Calculated properties

| Formula | System | Functional | Remark | Transition level below conduction band (+1/-1) [eV] |
|---|---|---|---|---|
| F_O defect in melt-quenched amorphous InGaZnO4 (quench rate: 3 K/ps) | fourfold O site in the pristine host, with Zn at 1.98 Å and In at 2.15, 2.17 and 2.19 Å | HSE06 (relaxed in HSE06) | a learned potential made the glass; not checked against measurements; one site in one model | -1.20 |